Calculated properties

With DFT (LDA), we obtain for SrCaPbSnO6 (space group Cm) (remark: doubtful: it includes the strain energy of another functional's geometry) a mixing enthalpy with respect to C2/m Sr2PbSnO6 and C2/m Ca2PbSnO6 of 3.720 meV per atom.